Calculated properties

Formula & Functional & Remark & Result \\
\hline
Pd grain-boundary diffusion in the (101̄2)[12̄10] symmetric tilt GB of HCP Ru & DFT (r2SCAN) & this method missed its lab check & Q = E_f + Em along [12̄10] (E_f = 0 if no defect must form) 3.83 eV; Q = E_f + Em along [101̄1̄] (E_f = 0 if no defect must form) 4.15 eV; activation energy in the easiest direction minus the bulk value -1.15 eV; effective boundary activation energy with segregation, Qgb + E_seg, minus the bulk activation energy (lowest-Q direction) -1.48 eV \\
W diffusion in bulk Cu & RPBE & the same calculation in r2SCAN missed its lab check & activation enthalpy of diffusion, including any defect formation enthalpy 2.11 eV \\